Calculated properties

InFrTe2 [P63/mmc, hexagonal], same cell size and shape as FrLuTe2 / r2SCAN / calculated min. direct gap 0.934 eV
Bi3Y3La3Te2Se [Cm, monoclinic], at p = 2 GPa / HSE06 / calculated band gap E_g 0.00 eV
TlScLi2S2Se2 [P1, triclinic] / HSE06 (remark: without LO-TO splitting) / top zone-centre optical mode 349 cm-1
BiAgPb [P63mc, hexagonal], same cell size and shape as CdAgBi / r2SCAN / average distance from each atom to its closest neighbor 2.869 Å / avg. NN distance at the Pb site (9 neighbors) 3.229 Å
ε-Ag3Sn [Pmmn], +2% biaxial strain in the (001) plane / WC / average DOS within approximately ±0.2 eV of the Fermi level 0.250 states/eV per atom
RhYC2 [Amm2, orthorhombic] / OFR2 / ΔE_f -0.46 eV atom⁻¹
CdAg2SiS3Se [Cm, monoclinic] / HLE16 / directionally averaged hole effective mass (harmonic mean) 1.393 m_0
Zn2Pd2La4BC [I4/mmm, tetragonal] / PBEsol+SOC / average DOS within approximately ±0.2 eV of the Fermi level 0.663 states/eV per atom
Cu2YLaO4 [P-3m1, trigonal] / r2SCAN / low-frequency dielectric constant 11.7
PbMg2SiPAs3 [P1, triclinic] / PBEsol (remark: without LO-TO splitting) / top zone-centre optical mode 439 cm-1
elpasolite FeNaCs2Cl6, strained +2.25% in shear between [001] and [110] / revTPSS / net magnetic moment μ 0.50 μB per atom
AuAgCl6 [R-3] / HSE06 / ΔE_f -0.15 eV atom⁻¹
Ti6InGa [P-6m2] / r2SCAN / average DOS within approximately ±0.2 eV of the Fermi level 0.812 states/eV per atom
TaLiNa2S4 [P-42m, tetragonal], -2% uniaxial deformation along [100] / r2SCAN / frequency of the lowest Γ-point optical mode (negative values denote imaginary frequencies) 37.99 cm-1
GaRbTe2 [I4/mcm, tetragonal] / HSE06 / unit-cell parameter a 8.909 Å / unit-cell parameter c 7.090 Å / theoretical density 4.844 g cm⁻³ / average distance from each atom to its closest neighbor 2.880 Å / average nearest-neighbor distance around Rb (CN = 10) 3.748 Å
RhK2O2F [P-3m1, trigonal] / PBEsol / cell volume per atom 13.7 Å3/atom